Computed values

amorphous InGaZnO_x (In/Ga/Zn molar ratio 10/1/1), In atom (bonded to 6 O; 2.71 Å from the defect) at interstitial H (charge +1; as a hydroxyl; nearest metals In at 2.5 Å, In at 2.6 Å, In at 2.7 Å, In at 2.9 Å and In at 3.1 Å) by r2SCAN (remark: such values missed their lab check, which had only other elements; a learned potential made the glass; includes a lasting rearrangement of the glass) → quadrupole coupling C_Q of ¹¹⁵In -324 MHz, field-gradient asymmetry η 0.85
a-InGaZnO4, In atom (bonded to 6 O; to 5 O without the defect; 3.95 Å from the defect) at interstitial H (charge -1; as H on metal; nearest metals Ga at 1.6 Å, In at 2.1 Å, In at 2.7 Å, Zn at 3.3 Å and In at 3.4 Å) by r2SCAN (remark: not checked against measurements; a learned potential made the glass; usually not the lowest form at this charge; without the cell's charged background, about 0.2 eV higher per unit of positive charge; with the core hole its sign may differ) → initial-state In 1s binding-energy shift (relative to its element's mean in the defect-free film) 0.04 eV, initial-state In 1s binding-energy shift (relative to the same atom without the defect) -0.03 eV
bare α-Al2O3 (0001) substrate, surface Al atom (bonded to 3 O, and to N of the adsorbate; 0.3 Å above the adsorbate-free surface's top heavy atom; one of 2 alike) beside intact adsorbed ZrCp(NMe2)3, areal coverage of 0.73 per square nanometer by r2SCAN on r2SCAN+rVV10 geometries (remark: partly dissociated, with a bond stretched by over 18%; at best metastable, as a reacted form is lower) → Bader charge of Al (ground state) 2.46 e, Bader charge of Al (with the core hole, counting its charge) 2.90 e, range of the initial-state Al 2p3/2 shifts over the like atoms (highest less lowest) 0.12 eV
NiSi in Pnma, migration of the Cl interstitial, at rest Cl takes a site of Si and pushes that atom out, at the highest saddle for diffusion within the (001) plane, Cl next to 6 Ni and 2 Si, host Si displaced off the lattice sites by r2SCAN → Bader charge of Cl -0.57 e, Bader volume of Cl 14.9 Å³